Computed values

With HISS+SOC, we obtain for N-site C (site 2 of 3) in N5 Ti2 W3 (P-6m2) (on 1 of 20 sublattice sites) a density of states within about 0.4 eV of the Fermi level of 0.161 states/eV per atom.

Calculations on Ge2 La1 Pt1 (Cmcm) with r2SCAN+SOC yield a density of states within about 0.4 eV of the Fermi level of 0.353 states/eV per atom.